First-principles data

PBEsol on r2SCAN+rVV10 geometries predicts that a perovskite cell of 4 SrTiO3 units with 1 of its titanium atoms replaced by zirconium ((110) film, -2% epitaxial strain, P1 structure, pseudocubic cell with a ≤ b) (remark: not checked against measurements; for one orientation of the dopants) has a mean Born effective charge Z*aa of Ti of 6.49 e, an average Z*bb(Ti) of 6.53 e, a mean cc component of the Born effective charge tensor of Ti of 6.93 e, a mean Born effective charge Z*aa of O of -3.01 e, an average Z*bb(O) of -3.03 e and a mean cc component of the Born effective charge tensor of O of -3.13 e.
PBEsol on r2SCAN+rVV10 geometries gives Ruddlesden-Popper Sr3Ti2O7 with 2 Ca for Sr in 2 formula units (lowest arrangement found, stress-free, space group Cc, the ideal Ruddlesden-Popper cell's axes a ≤ b) (remark: not checked against measurements) a mean Born effective charge Z*aa of Ti of 6.88 e, an average Z*bb(Ti) of 6.88 e, a mean cc component of the Born effective charge tensor of Ti of 5.81 e, a mean Born effective charge Z*aa of O of -3.00 e, an average Z*bb(O) of -3.00 e and a mean cc component of the Born effective charge tensor of O of -2.81 e.
PBEsol on r2SCAN+rVV10 geometries gives anatase TiO2 with 1 Al for Ti and 1 P for Ti in 8 formula units (lowest arrangement found, stress-free, space group P1, the ideal anatase cell's axes a ≤ b) (remark: not checked against measurements) a mean Born effective charge Z*aa of Ti of 6.04 e, an average Z*bb(Ti) of 5.47 e, a mean cc component of the Born effective charge tensor of Ti of 5.13 e, a mean Born effective charge Z*aa of Al of 3.78 e, an average Z*bb(Al) of 3.39 e and a mean cc component of the Born effective charge tensor of Al of 3.26 e.
PBEsol on r2SCAN+rVV10 geometries predicts that rutile TiO2 with 2 La for Ti and 2 interstitial Li in 8 formula units (lowest arrangement found, stress-free, space group Ima2, the ideal rutile cell's axes a ≤ b) (remark: not checked against measurements) has a mean Born effective charge Z*aa of Ti of 5.04 e, an average Z*bb(Ti) of 5.04 e, a mean cc component of the Born effective charge tensor of Ti of 4.88 e, a mean Born effective charge Z*aa of La of 4.04 e, an average Z*bb(La) of 4.04 e and a mean cc component of the Born effective charge tensor of La of 5.55 e.
PBEsol on r2SCAN+rVV10 geometries gives perovskite SrTiO3 with 1 Ba for Sr in 4 formula units ((111) film at -2% biaxial strain, space group Pm, pseudocubic axes a ≤ b ≤ c) (remark: not checked against measurements; for one orientation of the dopants) a mean Born effective charge Z*aa of Ti of 7.23 e, an average Z*bb(Ti) of 7.22 e, a mean cc component of the Born effective charge tensor of Ti of 7.22 e, a mean Born effective charge Z*aa of O of -3.28 e, an average Z*bb(O) of -3.28 e and a mean cc component of the Born effective charge tensor of O of -3.28 e.
PBEsol on r2SCAN+rVV10 geometries gives a perovskite cell of 8 SrTiO3 units with 4 of its strontium atoms replaced by calcium ((001) layer, ε_biaxial = +3%, one quasi-random configuration, SG Pm, pseudocubic setting with a ≤ b) (remark: not checked against measurements; for one orientation of the dopants) a mean Born effective charge Z*aa of Ti of 5.25 e, an average Z*bb(Ti) of 5.63 e, a mean cc component of the Born effective charge tensor of Ti of 6.58 e, a mean Born effective charge Z*aa of O of -2.61 e, an average Z*bb(O) of -2.74 e and a mean cc component of the Born effective charge tensor of O of -3.02 e.
PBEsol on r2SCAN+rVV10 geometries gives anatase-phase TiO2 with 2 Ti replaced by Y and 2 O replaced by F in a cell of 8 formula units (space group P-1, lowest-energy configuration sampled, fully relaxed at zero pressure, a ≤ b in the parent anatase frame) (remark: not checked against measurements; the anatase cell is partly reconstructed) a mean Born effective charge Z*aa of Ti of 5.73 e, an average Z*bb(Ti) of 6.02 e, a mean cc component of the Born effective charge tensor of Ti of 5.55 e, a mean Born effective charge Z*aa of Y of 3.92 e, an average Z*bb(Y) of 4.28 e and a mean cc component of the Born effective charge tensor of Y of 4.03 e.
PBEsol on r2SCAN+rVV10 geometries gives (B, Ta) co-doped anatase TiO2 (1 B_Ti + 1 Ta_Ti in 8 f.u.) (most stable arrangement identified, P1 cell fully relaxed at 0 GPa, ideal anatase axis convention with a ≤ b) (remark: not checked against measurements) a mean Born effective charge Z*aa of Ti of 5.85 e, an average Z*bb(Ti) of 6.19 e, a mean cc component of the Born effective charge tensor of Ti of 5.39 e, a mean Born effective charge Z*aa of B of 2.87 e, an average Z*bb(B) of 2.19 e and a mean cc component of the Born effective charge tensor of B of 2.86 e.